## La2Ni2Cu3 in C2/m
r2SCAN results
calculated band gap: 0.00 eV

## triclinic Au2SeCl2 in P-1, no. 2
HSE06 results
calculated band gap: 0.48 eV

## monoclinic Na2Pb3ThS6 (sodium lead thorium sulfide) in C2/m, no. 12
HSE06 results
calculated band gap: 2.66 eV

## Li2CePN in I4/mcm
HSE06 results
calculated band gap: 0.77 eV

## rhombohedral Li3Al3SiO8 in R-3m, no. 166
HSE06 results
calculated band gap: 8.25 eV

## orthorhombic Sr2TeO5 in Cmcm, no. 63
HSE06 results
calculated band gap: 3.95 eV

## monoclinic V5Te4 (vanadium telluride) in C2/m, no. 12
HSE06 results
calculated band gap: 0.06 eV

## trigonal NaTmMgCl6 (sodium thulium magnesium chloride) in P-31c, no. 163
r2SCAN+rVV10 results
remark: 4f levels left out
calculated band gap: 5.81 eV

## Cs6O2BrCl in R3
HSE06 results
calculated band gap: 1.85 eV

## LiAc2IrO6 in R-3
HSE06 results
calculated band gap: 1.27 eV

## NiTi4Te8 in C2/m
HSE06 results
calculated band gap: 0.00 eV

## monoclinic Ba2CeZrS6 (barium cerium zirconium sulfide) in P21/c, no. 14
HSE06 results
calculated band gap: 2.10 eV